First-principles data

| compound | symmetry | method | resistivity at 300 K of a square wire 8 nm wide in r2SCAN [μΩ cm] |
|---|---|---|---|
| YZrAs2 | R-3m | r²SCAN | 46.1 |
| Rh2As | Fm-3m, cubic | r²SCAN | 17.9 |
| TmLu3Al8 | R3m, rhombohedral | r²SCAN | 41.1 |
| ErTmAu2 | Fm-3m, cubic | r²SCAN | 32.8 |